Fe3Ir8, (100) film, about 8 Å thick ({510} on the underlying cubic axes), with Pt for the outermost Ir by HSE06 (remark: doubtful) -> work function Φ 4.97 eV
In2Te5 (P1), Si substituting for In (site 2 of 2), 1 in 8 by r2SCAN+D3(BJ) -> energy of substitution 1.85 eV
FeCo3 (P-3m1, No. 164), (10-10)-oriented surface, 4.2 Å film by PBEsol -> average distance from each atom to its closest neighbor 2.389 Å, film thickness measured between the outermost atomic centers 3.074 Å, minimum nearest-neighbour distance 2.383 Å
Pd5Zn (P-62m, No. 189) by r2SCAN -> length of lattice vector a 4.756 Å, lattice parameter c 4.503 Å
OsRu2Pd4 (C2/m, No. 12) by PET-MAD-S 1.6 (machine-learned potential) -> heat of formation 0.18 eV per atom
TaMo2S6, sheet by HISS -> near-Fermi-level density of states (DOS, window half-width ≈ 0.4 eV) 0.182 states/eV per atom
Ba2AuSi (R3m, No. 160), (11-20)-oriented surface, 6.7 Å film by PBEsol -> work function Φ 2.51 eV
MgYSn2 (I4/mmm, No. 139), (100)-oriented surface, 6.8 Å film by LDA -> work function Φ 3.43 eV
CoCrFeO4 (Imma, No. 74) by r2SCAN (remark: not the ground state) -> near-Fermi-level density of states (DOS, window half-width ≈ 0.4 eV) 0.232 states/eV per atom, DOS spin polarization near E_F -27.74 %, maximum spin magnetic moment on a single atom 3.864 μB
InAl3N2As2 (P3m1), (11-20) surface, 5.5 Å film by r2SCAN -> calculated bandgap energy 0.86 eV
TiAsS4 (P2/m, No. 10) by PBEsol+DMFT -> calculated bandgap energy 0.00 eV
PtSSe (Cm, No. 8), sheet, 1 layer by optB88-vdW -> calculated E_g (direct) 1.595 eV
La6SnP2Se3 (P-1, No. 2), neutral Vac_P, 36-atom cell by AM05 -> near-Fermi-level density of states (DOS, window half-width ≈ 0.4 eV) 0.468 states/eV per atom
Sr2PbO4-type Cd2SnO4, Se_O (5-fold site), 1 in 16 by HSE12 -> calculated largest spacing between adjacent energy levels near the Fermi level 1.728 eV, calculated E_gap (HOMO-LUMO) 1.728 eV
Be2Ge2PAs3 (C2), Pb substituting for Ge, 1 in 8 by PBEsol -> energy of substitution 1.05 eV
ScIrGa (Pnma), Pb substituting for Ga, 1 in 8 by LDA -> near-Fermi-level density of states (DOS, window half-width ≈ 0.4 eV) 0.536 states/eV per atom
SnGe4Se2Te3 (R3m, No. 160), (11-20)-oriented surface, 8.3 Å film by r2SCAN -> ionization potential 4.82 eV
Ag5Al (P4/mmm) by HSE06 -> near-Fermi-level density of states (DOS, window half-width ≈ 0.4 eV) 0.243 states/eV per atom
In2Ga2P3As (Pm, No. 6), Pb_In (site 1 of 4), 1 in 8 by HSE06 (remark: doubtful) -> net spin magnetisation per cell 0.000 μB, maximum spin magnetic moment on a single atom 0.000 μB
BaRhPt2Ga4 (R-3m), Pd substituting for Rh, 1 in 4 by HSE06 -> energy of substitution 0.11 eV
Zn4In4GaGe3 (P1, No. 1) by SevenNet-l3i5 (machine-learned potential) (remark: doubtful: it relaxed to a cell whose proportions differ from the given one's by over 8%) -> volume 21.0 Å^3/atom
TiTaCoRuAl4 (Pmm2) by PET-OMat-S (machine-learned potential) -> volume 15.3 Å^3/atom
GaAlP2 (C2, No. 5), Hg_Al (site 2 of 3), 1 in 9 by WC (remark: doubtful: it includes the strain energy of another functional's geometry) -> energy of substitution 2.27 eV
AgCuHgSnTe4 (I-4, No. 82), neutral Hg_Cu, 32-atom cell, from the pure elements by r2SCAN+rVV10 (remark: doubtful) -> formation energy E_f 0.32 eV
Mg6In8Ga (R-3) by PBEsol -> length of lattice vector a 8.187 Å, lattice parameter c 18.23 Å
Sc3BiTe2 (I4/mmm, No. 139), (110)-oriented surface, 8.8 Å film by HSE06 -> near-Fermi-level density of states (DOS, window half-width ≈ 0.2 eV) 0.390 states/eV per atom
CoSb2O3Br2, sheet by N12-SX -> calculated largest spacing between adjacent energy levels near the Fermi level 3.785 eV, calculated E_gap (HOMO-LUMO) 3.785 eV, maximum spin magnetic moment on a single atom 2.642 μB
Mg2HfSnO6 (R3), V substituting for Hf, 1 in 4 by PBEsol -> net spin magnetisation per cell 1 μB, maximum spin magnetic moment on a single atom 0.803 μB
HfNiGe (F-43m), neutral Ni interstitial, 24-atom cell, from the pure elements by LDA (remark: doubtful: it includes the strain energy of another functional's geometry) -> formation energy E_f 0.54 eV
V4AuSiC2 (P-6m2), (11-20) surface, 7.3 Å film by vdW-DF-C09 -> work function Φ 3.99 eV
Zr5TiZn6 (Cmmm), neutral Zr vacancy (site 3 of 3), 36-atom cell by r2SCAN -> mean outward relaxation of the nearest neighbours around the defect -0.273 Å, displacement d_max of the most displaced host atom 0.318 Å
BaCaZnSb2 (Cmc21), Bi substituting for Sb (8-fold site), 1 in 12 by HSE06 -> calculated largest spacing between adjacent energy levels near the Fermi level 0.546 eV, calculated E_gap (HOMO-LUMO) 0.546 eV